Al3AgIrMo3 in P3m1 | DFT-PBEsol | K0 165 GPa
ZrSrAs2O8 in C2/m | SevenNet-l3i5 (machine-learned potential) | K0 53 GPa
Ag4ScHf3 in I4mm | DFT-PBEsol | K0 119 GPa
PtZnMoTa in Pmmm | DFT-PBEsol | K0 228 GPa
Zn3Zr2TiN6 in P31m | PET-OMat-S+D3(BJ) (machine-learned potential) | K0 183 GPa
Zn2CsRbP2 in P-3m1 | SevenNet-0 (machine-learned potential) | K0 31 GPa
PtWTa6 in I4/mmm | MACE-MPA-0 (machine-learned potential) | K0 254 GPa
NbBiSr2O6 in C2/m | DFT-PBEsol | K0 134 GPa
PbSnGe10 in Cm | DFT-PBEsol | K0 58 GPa
GaMg2AgSe4 in I-42m | PET-OMAD-S (machine-learned potential) | K0 51 GPa
Mn6SSe2Te3 in Pm | MACE-MPA-0 (machine-learned potential) (remark: not the ground state) | K0 40 GPa
CuLaN in P4_2/mmc | MACE-MPA-0 (machine-learned potential) | K0 87 GPa
AlIn2As3 in Cm | DFT-PBEsol | K0 60 GPa
GaAl4P3Se3 in Pmm2 | MACE-MPA-0 (machine-learned potential) | K0 56 GPa
GaInMg2Ag4 in P4/mmm | PET-OMat-S (machine-learned potential) | K0 69 GPa
Ti4CdZnO10 in Amm2 | SevenNet-0 (machine-learned potential) | K0 82 GPa